compound; case; functional; remark; ⁶⁷Zn quadrupole coupling constant (C_Q) [MHz]
amorphous ternary oxide containing gallium and zinc in a mole ratio of 1 to 5; "Zn atom (bonded to 4 O; 3.59 Å from the defect) at interstitial H (charge -1; as H on metal; nearest metals Zn at 1.7 Å, Zn at 1.7 Å, Zn at 2.2 Å, Zn at 2.8 Å and Zn at 3.4 Å)"; LAK on r²SCAN geometries; "such values missed their lab check; a learned potential made the glass; usually not the lowest form at this charge; the sign means little, as η is near 1"; -7.3